Calculated properties

compound	symmetry	system	theory	remark	result
adsorbate-free Cu(110) surface	-	ordered monolayer of the thiol C18H38S (R-SH → RS* + ½ H2, R = octadecyl), 3.72 molecules per nm², 1 per cell	optB88-vdW on rev-vdW-DF2 geometries	not checked against measurements; noisy by about 0.05 eV	bare-substrate work function 4.76 eV
BiSbTe3	P2/m	Ge on Sb's site, an ordered alloy	HSE06	-	nearest-neighbor Ge-Te distance (charge state -1) 2.87 Å; Ge off-site displacement, q = -1 0.03 Å
thermal ALD of RhAl on Al/Rh-terminated RhAl(110) from RhCp(CO)2, then AlI3, then H2	-	doses: 10 Pa for 2 s then 100 Pa for 10 s then 100 Pa for 10 s, with 5 s purges	a mean-field microkinetic model on RPBE//rev-vdW-DF2 (worse than guessing on published processes)	this model missed its lab check; the window may not be saturated; the model has no sink for the precursor's carbon, so any that stays limits growth; the window has gaps	onset temperature of the ALD window in a scan from 50 to 400 °C 225 °C
clean m-HfO2(-111)	-	Si atom (bonded to O and 3 C) of intact adsorbed SiMe3(OMe), coverage 0.76 per nm²	r²SCAN ΔSCF on r²SCAN+rVV10 geometries	not checked against measurements	core-level Si 2p3/2 binding-energy shift (relative to Si bonded to O and 3 C in gaseous SiMe3(OMe)) 0.49 eV; initial-state part of the Si 2p3/2 shift (relative to Si bonded to O and 3 C in gaseous SiMe3(OMe)) 1.51 eV; final-state (screening) part of the Si 2p3/2 shift (relative to Si bonded to O and 3 C in gaseous SiMe3(OMe)) -1.02 eV
amorphous phase of In-Ga-Zn-O with 2:1:3 cation stoichiometry	-	24 In atoms, defect-free, quenched sample 6	r2SCAN	not checked against measurements; a learned potential made the glass	σ of the initial-state In 1s CLS over atoms 0.25 eV; lowest In 1s core-electron binding energy (CEBE) shift from the site average in the initial-state picture -0.41 eV; highest In 1s binding energy shift from the atoms' average in the initial-state approximation 0.53 eV
amorphous In-Zn oxide (In:Zn = 2:1)	-	Zn atom (bonded to 4 O at 1.97 to 2.09 Å), defect-free, quenched sample 3	LAK on r²SCAN geometries	such values missed their lab check; a learned potential made the glass; the sign means little, as η is near 1	⁶⁷Zn NQCC (C_Q) 21.8 MHz
Si3N4 with an overlayer of SiO2	-	Si atom (bonded to 4 N at 1.73 to 1.80 Å; 1.7 Å from the defect's centre; 3.8 Å into the amorphous Si3N4 from the interface) at an N dangling bond (backed by two Si) (charge +1; spin moment 2 μB; 4.5 Å into the amorphous Si3N4 from the interface) in a stack	HSE06	one small model of the interface; its carriers may lie in a trap of the stack's own; this charge may be bound only by the small cell	ground-state IAO charge of Si 1.48 e
diffusion of the pair of substitutional C and a vacancy on Si sites along the coincidence interface of tetragonal MoSi2(110) with Ta-terminated WC-type TaN(0001)	-	matched at 4:9 surface cells, rotated by 0.1°, TaN strained by 2.8% and 2.5%	RPBE	the same calculation in r2SCAN missed its lab check; an idealized interface; may be too low, as the bulk's cell is small	migration barrier in the easiest direction minus the bulk's, plus the segregation energy -2.07 eV
gas-phase formation of RuH4(O) and SiH3F from RuH3(O)F and SiH4 via ligand exchange	-	-	ωB97M-V//ωB97X-D3(BJ)	not checked against measurements; a species has a lower, rearranged form	activation enthalpy ΔH‡ at 298 K for the singlet pathway from isolated reactants 17.0 kJ/mol
Cl on the Mo site at the coincidence interface between the (110) face of tetragonal MoSi2 and two graphene layers	-	one solute atom per 0.71 nm², matched at 4:13 surface cells, rotated by 13.9°, graphene strained by 2.1% and 1.8%	r²SCAN+rVV10	not checked against measurements; an idealized interface, with no sites tried inside the graphene; the solute relaxes over 1 Å off that site	segregation energy at the most stable site, relative to a substitutional site in bulk MoSi2 (negative = favorable segregation) -5.45 eV
otherwise hydrogen-terminated Si(001) 2x1 surface with rebonded SB-type steps	-	reaction C2H4(g) → C2H4* (addition to dangling bonds; one C atom bonds to each site) at the two atoms of the upper terrace's last dimer (bare Si and bare Si), 4.73 nm² cell	HSE06-D3(BJ)//r²SCAN+rVV10 with a ωB97M-V cluster correction	not checked against measurements	E_ads of the unreacted molecule (negative = bound) -0.50 eV; energy of the product relative to the separated reactants -2.44 eV
gas-phase ion-pair formation e⁻ + YCl3(NMe3) → YCl3⁻ + NMe3⁺ + e⁻	-	-	r²SCAN-D4//ωB97X-D3(BJ)	not checked against measurements	Eth (thermochemical, 0 K) 7.58 eV
one Ti adatom on strained Pt(111) (εxx = εyy = +1.5%)	-	-	r²SCAN+rVV10	this method missed its lab check on metal adatoms; the slab's magnetism may be an artefact	adatom adsorption energy, E_ads = E(slab+atom) − E(slab) − E(atom) -6.709 eV
amorphous oxide of Ga and Zn in the atomic ratio 2:1	-	O atom (bonded to 3 Ga; 3.78 Å from the defect) at interstitial H (charge +1; as a hydroxyl; nearest metals Ga at 2.4 Å, Zn at 2.5 Å, Ga at 2.6 Å, Ga at 3.0 Å and Ga at 3.1 Å)	r2SCAN	not checked against measurements; a learned potential made the glass; without the cell's charged background, about 0.2 eV higher per unit of positive charge; with the core hole its sign may differ	initial-state O 1s core-level binding energy shift relative to the O average in the defect-free film -0.15 eV; initial-state O 1s core-level binding energy shift relative to the same atom in the defect-free structure 0.19 eV
amorphous phase of In-Ga-Zn-O with 1:4:1 cation stoichiometry	-	H atom (neighbours Ga at 1.66 Å (which has 5 O), Zn at 1.86 Å (5 O); nearest O at 2.46 and 2.52 Å) at an O vacancy holding two H (charge 0; as two H on metals; the missing O was bonded to 3 Ga and 1 Zn; nearest metals Ga at 1.7 Å, Ga at 2.0 Å, Ga at 2.4 Å, Zn at 2.7 Å and Ga at 3.5 Å)	LAK on r²SCAN geometries	such values missed their lab check, which had only other elements; a learned potential made the glass	C_Q(²H) 0.046 MHz; η (EFG) 0.70
bixbyite yttrium sesquioxide	-	nitrogen substitutional on oxygen (N_O), net spin 1 μB at charge 0 and 0 μB at charge -1	r2SCAN	such barriers missed their lab check, and real ones can be far lower	classical barrier to electron trapping by the defect in charge state 0, from configuration-coordinate curves 0.96 eV; Marcus-theory energy barrier to electron capture, initial charge 0 0.99 eV
reaction Ru(acac)2(CO)2* + O* → Ru(CH3C(O)CHC(CH2)O)(acac)(CO)2* + OH* on Ru(10-15) precovered with 5.9 O per nm²	-	1.69 nm² cell, acac: acetylacetonate	optB88-vdW//rev-vdW-DF2	the same calculation in rev-vdW-DF2 missed its lab check on clean surfaces' barriers; the layer rearranges into a higher form than its reference, and a lower one may exist; the search may have missed a lower arrangement of the layer; the clean surface's cell may differ in width	change in apparent activation energy relative to the clean surface, both measured from the gas phase 2.00 eV
wurtzite AlN	P63mc	Ir on Al's site, net spin 3 μB at charge -1 and 2 μB at charge -2	r2SCAN	such energies were too low in their lab check	vertical emission energy for radiative electron capture at charge state -1 0.21 eV; vertical defect-to-conduction-band transition energy, initial charge -2 2.21 eV; classical (Franck-Condon) emission energy for radiative hole capture at charge -2 2.70 eV; vertical excitation energy from the VBM to the defect level, initial charge state -1 4.70 eV
aqueous conversion of [Sn(C3H4N2)2(H2O)3]²⁺ (roughly square pyramidal, singlet, ligand bound by 2 ring N, protonated at ring N ×2) to [Sn(C3H4N2)2(H2O)]²⁺ (trigonal pyramidal, singlet, ligand bound by 2 ring N, protonated at ring N ×2)	-	balanced by liquid water; ligand, in any protonation state: pyrazole	LC-ωPBE-D3(BJ)/SMD//B3LYP-D4 with no outer waters	not checked against measurements	ΔG⦵ at 25 °C -6.4 kJ/mol
initially clean GaAs(110) after adsorption of 22.2 F atoms per nm²	-	removal of one surface atom as AsF3(g), 1.35 nm² cell	r²SCAN+rVV10	not checked against measurements; a rebuilt layer, which a real surface needn't reach; an upper bound	ΔE_removal at the most favorable site found, with any ligands drawn from the surface 2.64 eV
low-cristobalite SiO2 (101) facet terminated by single silanols at 4.9/nm²	-	Si atom (in C6H15O6Si; bonded to 3 O, and to O of the surface) of the adsorbed product of the step O-Si(OEt)3* + O3 → O-Si(OEt)2(OCHMe-OOOH)* (earlier: Si(OEt)4 binds at O-H and loses OEt as EtOH), coverage 0.61 per nm²	HSE06 ΔSCF on r²SCAN+rVV10 geometries	not checked against measurements; the product may have lower forms	core-level Si 2p3/2 binding-energy shift (relative to Si bonded to 4 O in gaseous Si(OEt)4) 1.20 eV
hafnium zirconate	P-1, No. 2	tungsten substitutional on hafnium (W_Hf), an ordered alloy	r²SCAN with HSE06 band edges	spin-orbit coupling matters here, and is left out; less sure for a partly filled d or f shell; a charge may not be stable; the carriers may be the host's own; the host's gap may be too narrow	(2−/4−) thermodynamic transition level above the valence band edge 5.21 eV; (2−/4−) thermodynamic transition level below the conduction band edge 0.17 eV
elementary step N2O* → N2* + O* on CH2CHCHCH2-covered Mo(110) with 1.8 preadsorbed CH2CHCHCH2 per nm²	-	1.12 nm² cell	harmonic transition-state theory on RPBE//rev-vdW-DF2	the layer rearranges into a higher form than its reference, and a lower one may exist; an adsorbed state may be short-lived; it may split as it lands; the layer has a lower arrangement that the search missed; no saddle, as the path falls straight to the products	log₁₀ of the forward rate constant kf (s⁻¹) at 200 °C 12.8; log₁₀ of the forward rate constant kf (s⁻¹) at 300 °C 12.8; log₁₀ of the forward rate constant kf (s⁻¹) at 400 °C 12.8
amorphous InGaZnO4 with a surface OH density of 6.9 nm⁻²	-	band of the antisymmetric deformation of CH3 bonded to C (mixed with the scissor of CH2 bonded to C and N; 4 modes per cell) at the reacting site before the step O-H* + O-SiH2(NEt2)* → (O)2SiH2* + HNEt2 (earlier: SiH2(NEt2)2 binds at O-H and loses NEt2 as HNEt2), 1.2 nm² cell	r²SCAN+rVV10	such values missed their lab check in r2SCAN+rVV10; one small patch, and a learned potential made the glass	mean harmonic wavenumber weighted by IR intensity 1476 cm⁻¹; harmonic frequency ω of the deuterated analog (D for H) 1064 cm⁻¹
ScAl	Pm-3m, No. 221	vacancy-mediated migration of potassium, on Al's site, paired with a vacancy of Al	r2SCAN	not checked against measurements; the whole cell distorts, so it may depend on the cell's size; activation energies built on it missed their lab check	3D migration barrier 2.87 eV; highest saddle-point energy for solute jumps, relative to the most stable solute–vacancy pair 2.87 eV
beta-gallium sesquioxide	C2/m, No. 12	oxygen–hydrogen defect pair (O_i–H_i), net spin 1 μB at charge 0 and 0 μB at charge -1, in a metastable form at charge 0	HSE06 + one-dimensional multiphonon theory	one charge is never the lowest (negative U); the carrier changes its orbital on the way; the host also self-traps holes; from an extrapolated curve; near or past the s-wave limit, so it only shows fast capture; such values missed their lab check badly, and real capture can be far faster	hole trapping cross-section at room temperature, direct multiphonon mechanism, trap charge -1 before capture 2.2e-12 cm²; hole trapping cross-section at 150 K, direct multiphonon mechanism, trap charge -1 before capture 4.3e-12 cm²; hole trapping cross-section at 450 K, direct multiphonon mechanism, trap charge -1 before capture 1.4e-12 cm²; direct multiphonon rate coefficient for hole capture at room temperature into the defect with initial charge q = -1 1.3e-05 cm³/s; thermal activation energy of σp near 300 K, hole capture by the defect in charge state -1 -0.03 eV
MFM capacitor at V = 0 (film: Pca21 Hf0.5Zr0.5O2 (001), both electrodes: W (110))	-	8 cation planes thick, ordered alloy, bcc W strained to fit the film, abrupt single-domain model, polarization counted from cubic fluorite, with Ru in place of the metal of the electrode's first plane at its top interface	RPBE on r²SCAN+rVV10 geometries	not checked against measurements; an electrode reconstructed	average electron barrier of the two contacts, poled up minus poled down 0.05 eV; excess energy of the P↑ state over the P↓ state -0.38 J/m²
fluorinated monoclinic ZrO2(-111), with 18.0 F per nm²	-	ligand transfer F* + NbCl5 → Cl* + NbFCl4, which hands Cl to a top Zr atom (originally bonded to 5 F and 3 O), 1.33 nm² cell	ωB97M-V//r²SCAN+rVV10	not checked against measurements; other bonds change too; the product has a lower form; the starting site has a lower form; the surface is metastable, as it has a lower form	reaction energy from the separated reactants to the separated products 0.90 eV; desorption energy (E_des) of the gas-phase product 1.35 eV
anatase-type TiO2 with Ti-site co-doping by 1 Be and 2 Sb per 16 formula units	-	lowest arrangement found, stress-free, space group P1, the ideal anatase cell's axes a ≤ b	r²SCAN+rVV10	not checked against measurements; includes local shifts around the defects	average polar shift of Ti in the a direction 0.002 Å; mean polar off-centring of titanium along the b axis 0.014 Å; average Ti polar off-centering along c 0.018 Å
gaseous NbHEt4	-	name: tetraethylhydridoniobium	ωB97X-D3(BJ)	-	maximum bond angle θ(C-Nb-H) 130 °
iron ad-atom on a free-standing single sheet of hexagonal BN	-	-	rev-vdW-DF2	not checked against measurements	binding energy of the free neutral atom to the sheet (positive if bound) 0.31 eV
reaction Al(EtCp)Cl2* → AlCl2* + (EtCp)* on Al/Ru-terminated RuAl(110)	-	-	RPBE//rev-vdW-DF2	an adsorbate's ring lies on the surface, and has nearly left its metal	Ea from the adsorbed reactant 0.27 eV